According to HSE06, Nb on Hf's site next to interstitial O in monoclinic HfO2 (space group P21/c) (charge -2, spin 1/2, about C1 symmetry, nucleus: Hf with 7 O at 2.03 to 2.33 Å, 3.41 Å from the atom with the most spin) has a N↑ − N↓ in the atom's Voronoi cell of 0.003 electrons and an atomic d spin population ρd (PAW sphere) of 0.003 electrons. At the rev-vdW-DF2 level, the surface reaction SiH2I2* → SiHI2* + H* over PtSi(011), Si-terminated, axes b < a < c, with a preadsorbed F density of 5.1 per nm² (1.58 nm² cell) (remark: not checked against measurements; it may split as it lands) shows a reaction energy with each species adsorbed separately of -0.06 eV. According to PBEsol, a single Ge adatom on Pt(100) (remark: the same calculation in r2SCAN+rVV10 missed its lab check on barriers) has a lowest-barrier direction's hop activation energy of 1.040 eV. At the r²SCAN+rVV10 level, WF6 adsorbed on a clean amorphous Al2O3 surface (coverage 0.90 per nm², intact) (remark: partly dissociated, with a bond stretched by over 18%; one small patch, and a learned potential made the glass; at best metastable, as a reacted form is lower in r2SCAN+rVV10) shows a surface preparation energy (distortion to the adsorption geometry) of 1.13 eV, an adsorbate preparation energy of 3.09 eV, a ΔE_int of the deformed adsorbate and slab of -6.72 eV and a nonlocal dispersion contribution to the adsorption energy of -0.30 eV. At the r²SCAN+rVV10 level, a single Na adatom on Si(100)-(2×1), with one H on each dimer atom (remark: this method missed its lab check on barriers; may depend on the cell and k-mesh) shows a lowest-barrier direction's hop activation energy of 0.076 eV and a hopping diffusion barrier along the second easiest direction of 0.370 eV. At the transition-state theory on rev-vdW-DF2//r²SCAN+rVV10 level, the etch step (*Ge)GeH3 + HCl(g) → *GeH + GeH3Cl(g) (HCl breaking the last Ge-Ge back bond) on H-terminated Ge(111) (one H per surface Ge atom) (1.25 nm² cell) (remark: r2SCAN+rVV10 missed its lab check on barriers) shows a log₁₀ of the barrier-crossing rate (s⁻¹ per free site) from the gas phase at 25 °C and 1 Torr of -19.7, a log₁₀ of the barrier-crossing rate (s⁻¹ per free site) from the gas phase at 250 °C and 1 Torr of -10.3, a log₁₀ of the barrier-crossing rate (s⁻¹ per free site) from the gas phase at 600 °C and 1 Torr of -5.1 and a log10(k/s⁻¹) for barrier crossing from the adsorbed state at 25 °C of -13.8. According to r²SCAN+rVV10, the reaction GaMe3 → GaMe2* + Me* (dissociative adsorption) on adsorbate-free Co(0001) (0.84 nm² cell) has a zero-point correction to E_ads before reaction of -0.02 eV and a ΔZPE of reaction (separated reactants → product) of -0.02 eV. According to r2SCAN, an added S atom in TiSi2 (space group Fddd) (having taken the site of one Si, which it pushed off, with a the shortest axis and c the longest) (remark: not checked against measurements; a lower pair with a displaced host atom isn't counted) has a formation energy above that of the most favorable S site, at the Ti-rich extreme where the formation energy of a native defect falls to zero of 3.18 eV, a formation energy above that of the most favorable S site, at the Si-rich extreme where the formation energy of a native defect falls to zero of 1.52 eV and a defect formation energy relative to the lowest-energy S site, with chemical potentials halfway between their extremes of 2.27 eV. At the HISS level, V_N near the SiO2/GaN(1-100) interface (3.3 Å into the GaN from interface 1, at a site bonded to 4 Ga) (remark: one site in one model; the same calculation in HSE06 missed its lab check) shows an effective correlation energy U_eff at charge state +2 of -0.05 eV, an effective correlation energy U_eff at charge state +1 of 2.58 eV and an effective correlation energy U_eff at charge state 0 of -0.05 eV. At the HSE06-D3(BJ)//r²SCAN+rVV10 with a CCSD(T) cluster correction level, the reaction O-SnBr3* + H2O → O-SnBr2(OH)* + HBr (co-reactant's ligand exchange; following O-H* + SnBr4 → O-SnBr3* + HBr; the grafted Sn is bonded to one O of the surface) on α-cristobalite SiO2(101) with 4.9 single silanols per nm² (1.63 nm² cell) (remark: r2SCAN+rVV10 missed its lab check on barriers) shows a barrier height ΔE‡ referenced to the adsorbed reactant state of 1.26 eV, a TS energy relative to isolated reactants of 0.39 eV, an E(TS) − E(adsorbed products) of 0.22 eV and an overall barrier height including desorption, max(Ej − Ei) over all states i and later states j of 1.44 eV. According to HSE06 ΔSCF on r²SCAN geometries, a complex of interstitial H and C at the N position in hexagonal boron nitride (at the measured lattice, charge 0, atom: C with 1 H at 1.11 Å and 3 B at 1.52 Å, part of the defect) (remark: such values missed their lab check) has a C 1s BE shift referenced to the carbon-on-nitrogen defect with charge -1 of 3.09 eV. At the collision-limit rate theory on ωB97M-V//ωB97X-D3(BJ) level, the gas-phase ligand exchange Ta(N(CH3)2)5 + Al(CH3)3 → Ta(N(CH3)2)4(CH3) + Al(N(CH3)2)(CH3)2 (remark: not checked against measurements; no saddle was found, and the real rate may be far lower) shows a log10 k∞ at 100 °C (upper limit, k∞ in cm³ molecule⁻¹ s⁻¹) of -9.6, a log10 k∞ at 200 °C (upper limit, k∞ in cm³ molecule⁻¹ s⁻¹) of -9.5, a log10 k∞ at 300 °C (upper limit, k∞ in cm³ molecule⁻¹ s⁻¹) of -9.5 and a log10 k∞ at 400 °C (upper limit, k∞ in cm³ molecule⁻¹ s⁻¹) of -9.5. At the r²SCAN+rVV10 level, a W atom (in F4W; bonded to 4 F, and to 2 O of the surface) of the adsorbed product of the step WF5* → WF4* + F* (earlier: WF6 dissociates at its bond to F) on bare monoclinic ZrO2(-111) (coverage 0.75 per nm²) (remark: the product may have lower forms) shows a shortest W–F bond length of 1.84 Å, a max. W-F bond distance of 2.18 Å, a length of the shortest bond from tungsten to surface oxygen of 1.68 Å, a longest W–O(surf) bond length of 1.90 Å and a height h above the top non-H atom of the adsorbate-free slab of 1.7 Å. At the LAK on r²SCAN geometries level, a Ga atom (bonded to 4 O; to 5 O without the defect; 3.93 Å from the defect) at an O vacancy (charge +2; the missing O was bonded to 2 In and 1 Ga; nearest metals Ga at 1.9 Å, In at 2.5 Å, In at 2.8 Å, In at 3.2 Å and In at 3.6 Å) in amorphous oxide of In and Ga in the atomic ratio 2:1 (remark: such values missed their lab check; a learned potential made the glass; includes a lasting rearrangement of the glass) shows a nuclear quadrupole coupling constant C_Q of ⁷¹Ga of -14.0 MHz. At the transition-state theory with Eckart tunneling on PBE0-D3(BJ)//ωB97X-D3(BJ) level, the gas-phase protolysis Pt(CH3)CpI2 + HI → PtCpI3 + CH4 (remark: the same calculation in ωB97M-V missed its lab check on rates) shows a log10 k_HPL at 100 °C (k in cm³/molecule/s) of -31.1, a log10 k_HPL at 200 °C (k in cm³/molecule/s) of -27.4, a log10 k_HPL at 300 °C (k in cm³/molecule/s) of -25.0 and a log10 k_HPL at 400 °C (k in cm³/molecule/s) of -23.3. According to HSE06, V_As near the Al2O3/In0.5Ga0.5As(110) interface (0.6 Å into the In0.5Ga0.5As from interface 1, the upper (110) face of In0.5Ga0.5As against Al2O3, at a site bonded to 1 Al + 2 Ga + 1 In) (remark: one site in one model; one charge is only metastable; this method missed its lab check) has an E(+3/+2) − EV, with EV of In0.5Ga0.5As of -0.06 eV, a trap depth below the In0.5Ga0.5As conduction band edge, +3/+2 transition of 0.58 eV, a trap energy ET − EV for the +3/+2 transition, with respect to the a-Al2O3 valence band of 4.04 eV, an EC − Et (+3/+2, a-Al2O3) of 1.40 eV, an E(+3/+1) − EV, with EV of In0.5Ga0.5As of -0.25 eV and a trap depth below the In0.5Ga0.5As conduction band edge, +3/+1 transition of 0.77 eV. At the HSE06 on r²SCAN geometries level, an O atom (neighbours Ga at 1.85 Å (which has 4 O), Zn at 1.90 Å (3 O), In at 2.15 Å (5 O); 2.75 Å from the defect) at an O vacancy holding one H (charge +1; as H on metal; the missing O was bonded to 1 In, 1 Ga and 1 Zn; nearest metals Ga at 1.9 Å, Zn at 1.9 Å, In at 2.2 Å, Ga at 3.5 Å and Ga at 3.5 Å) in amorphous InGaZnO4 (cooled at 3 K/ps) (remark: such values missed their lab check; a learned potential made the glass) shows a ¹⁷O NMR quadrupolar coupling parameter C_Q of 5.50 MHz and an asymmetry parameter of the nuclear quadrupole interaction of 0.33. At the r2SCAN level, vacancy-assisted La migration in metallic silver (space group No. 225) (on Ag's site, paired with a vacancy of Ag) (remark: not checked against measurements) shows a migration energy for three-dimensional diffusion of 0.57 eV, an E_saddle,max (solute hops) − E_min (solute–vacancy pair) of 0.09 eV and an Eb(solute–vacancy), with Eb > 0 for attraction of 0.41 eV. According to ωB97M-V/SMD//B3LYP-D4, the second transition state in the aqueous oxidation of the Si-H bond of Si(SiH3)2(OH)-H (a cluster model of silicon) by H2O2 with HF (3 further explicit waters, etchant at 1 mol/L, its parts already together, multistep oxidation; at this point: H-O forms, Si-H breaks, O-O breaks and 3 H transfers) has a bond order (Wiberg) of the Si–H linkage to the departing fragment of 0.58, an IAO partial charge of the central Si of 0.82 e and a charge of the departing H atom in the intrinsic atomic orbital basis of -0.17 e. At the harmonic transition-state theory on RPBE//rev-vdW-DF2 level, AlH(CH3)2* dissociation to AlH(CH3)* + CH3* on the Al termination of θ-CuAl2(001) at a precoverage of 6.8 I atoms nm⁻² (1.46 nm² cell) (remark: the surface itself rearranges) shows a log10 kb (s⁻¹ per site, unit coverages) at 300 °C of 3.1 and a common logarithm of the reaction probability per surface collision from the gas phase at 300 °C, layer blocking not included of -17.6. According to RPBE//r²SCAN+rVV10, the reaction F* + H* → HF(g) (recombinative desorption) at two bonded surface atoms (Si-F and C-H) on otherwise hydrogen-terminated 4H-SiC(11-20) surface (1.07 nm² cell) (remark: r2SCAN+rVV10 missed its lab check on barriers) has an energy barrier of 3.52 eV, an E(TS) − E(adsorbed products) of 0.07 eV and an overall barrier height including desorption, max(Ej − Ei) over all states i and later states j of 3.84 eV. According to r2SCAN, a Zn atom (bonded to 4 O at 1.89 to 2.07 Å) in amorphous oxide of In and Zn in the atomic ratio 1:3 (defect-free, quenched sample 7) (remark: such values missed their lab check; a learned potential made the glass) has a C_Q(⁶⁷Zn) of -21.5 MHz and an asymmetry parameter of the nuclear quadrupole interaction of 0.73. At the HSE06 level, vacant O site in amorphous Sn–Zn oxide (Sn:Zn = 1:2) (Fermi level at the conduction band minimum, against ½O2) (remark: a learned potential made the glass; not checked against measurements; some of its traps are shallow in r2SCAN, and may ionise in a larger cell) shows a formation energy standard deviation among defect sites, charge 0 of 0.34 eV. At the HSE06 level, a gallium dangling bond back-bonded to three N atoms with an F atom added, near the interface of Si3N4 on the polar faces of GaN (0.6 Å into the GaN from interface 1, the Ga face, (0001), of GaN against Si3N4) (remark: one site in one model; the site was built around H, so may be tight; a lower structure may be missing; the passivant also bonds to other atoms; not checked against measurements) shows an energy required to remove the F atom to a free neutral atom at fixed defect charge 0 of 6.12 eV and a binding energy with respect to free atomic fluorine for a mid-gap Fermi level in GaN (positive means favourable) of 5.08 eV. At the PBEsol on r²SCAN geometries level, In at the Nb position in niobium diboride (space group No. 191) (remark: not checked against measurements) shows a solution energy of In relative to bulk In and bulk Nb of 5.54 eV. According to r2SCAN, a Zn atom (bonded to 4 O; 3.47 Å from the defect) at interstitial H (charge +1; as a hydroxyl; nearest metals Zn at 2.4 Å, Zn at 2.5 Å, Ga at 2.6 Å, Zn at 2.7 Å and Ga at 3.4 Å) in amorphous Ga-Zn oxide (Ga:Zn = 1:2) (remark: such values missed their lab check; a learned potential made the glass; includes a lasting rearrangement of the glass) has a C_Q(⁶⁷Zn) of 18.4 MHz and an asymmetry parameter of the nuclear quadrupole interaction of 0.67. According to r²SCAN+rVV10, CHF3 adsorbed on bare AlN(10-10) (coverage 1.08 per nm², intact) (remark: not checked against measurements) has an adsorption energy (negative if bound) of -0.81 eV. At the RPBE//rev-vdW-DF2 level, the reaction Ru(acac)3* → Ru(CH3C(O)CC(CH3)O)(acac)2* + H* on Al-terminated RuAl(100) precovered with 22.3 Ru per nm² (1.61 nm² cell, acac: acetylacetonate) (remark: the search may have missed a lower arrangement of the layer; it binds differently on the clean surface) shows a change in transition-state energy from the clean surface, with both energies relative to the gas of -4.08 eV. According to r2SCAN, C occupying Si sites at the coincidence-lattice interface of tetragonal MoSi2(110) against Ta-terminated TaN(0001) (WC structure) (one solute atom per 0.71 nm², matched at 4:9 surface cells, rotated by 0.1°, TaN strained by 2.8% and 2.5%) (remark: this method missed its lab check; an idealized interface, with no sites tried inside the TaN; the host has moments that may be an artifact; the conductor would break within itself first) has a solute-induced change in the work of separation per solute atom in the Rice-Wang model, solute on the TaN side after fracture (negative = embrittling) of -0.95 eV and a ΔW_sep/A, solute on the TaN fracture surface of -0.21 J m-2. According to HSE06 on r²SCAN geometries, an O atom (bonded to 4 In; to 3 In without the defect; 3.73 Å from the defect) at an O vacancy (charge +2; the missing O was bonded to 3 In; nearest metals In at 2.1 Å, In at 2.1 Å, In at 2.7 Å, Zn at 3.0 Å and In at 3.8 Å) in amorphous oxide of In and Zn in the atomic ratio 5:1 (remark: such values missed their lab check; a learned potential made the glass) has a ¹⁷O NMR quadrupolar coupling parameter C_Q of -1.90 MHz. At the r²SCAN+rVV10 level, the etch step F2(g) → 2 F (near the surface, with no covalent bond to it), with none of the surface's bonds parted, where those two aren't free atoms, but lie 2.0 Å apart as the molecule's anion (the first reaction of F2 near the C-C back bond of (*C)3CH) on H-saturated diamond(111) with every topmost C atom capped by one H (0.88 nm² cell) (remark: its k-points omit Γ, so the gap may be too wide) shows a highest occupied level of the slab relative to the vacuum level before reaction of -3.98 eV and a vacuum-referenced lowest unoccupied eigenvalue of the slab prior to the step of -0.59 eV. According to binary-encounter-Bethe (BEB) theory on Hartree-Fock orbitals with an ωB97M-V threshold, gaseous TaCl4(Me-amd) (name: tetrachloro(N,N'-dimethylacetamidinato)tantalum) (remark: not checked against measurements) has a total electron impact ionisation cross-section at 10 eV of 0.174 Å², a total electron impact ionisation cross-section at 12 eV of 0.592 Å², a total electron impact ionisation cross-section at 15 eV of 3.25 Å², a total electron impact ionisation cross-section at 20 eV of 9.67 Å², a total electron impact ionisation cross-section at 30 eV of 19.1 Å² and a total electron impact ionisation cross-section at 50 eV of 27.1 Å².